We ran optB86b-vdW on r2SCAN geometries on Ru on C's site in Ti2CN (I41/amd) (an ordered alloy) (remark: not checked against measurements) and found that its solution energy (against bulk Ru and diamond) is 6.42 eV.

We ran r2SCAN+rVV10 on one N2 molecule in amorphous silicon oxycarbide with 9% C and no H (modelled as Si42C10O64) (at one cell's lowest site, centred 3.24 Å from the nearest atom of the undisturbed glass, closest contact N to O 3.20 Å) (remark: not checked against measurements; the glass is a bond-switching model; for the intact gas, which may also react with the glass) and found that its solution energy (from the free gas, negative if bound) is -0.29 eV and its zero-point correction to the solution energy is 0.02 eV.

We ran HSE06 on r2SCAN geometries on an extra Ba atom in amorphous InGaZnO4 (charge +2, Fermi level at mid-gap, mean over cells' lowest sites) (remark: not checked against measurements; a learned potential made the glass) and found that its solution energy (against a free Ba atom) is -7.55 eV.

When one Ne atom in amorphous phase of TiO₂ (lowest-energy site in one cell, centered 2.58 Å from the nearest atom of the pristine glass, shortest contact Ne–O 2.65 Å) is calculated with r2SCAN+rVV10 (remark: not checked against measurements; a learned potential made the glass), the solution energy (from the free gas, negative if bound) is -0.05 eV and the zero-point correction to the solution energy is 0.02 eV.